Calculated properties

Ag2ZnIn2S5 (Cm), (010) surface by DFT-r2SCAN => ΔE_ads of undissociated H2 at the r²SCAN level -0.08 eV
ZnBeGe2N4 (Pc), (010) surface by DFT-r2SCAN => ΔE_ads of undissociated H2 at the r²SCAN level -0.08 eV
Ti3Zn3C (Fd-3m), (110) surface by DFT-r2SCAN => ΔE_ads of undissociated H2 at the r²SCAN level -0.32 eV
Er3S4 (Cmmm), (201) surface by DFT-r2SCAN => ΔE_ads of undissociated H2 at the r²SCAN level -0.19 eV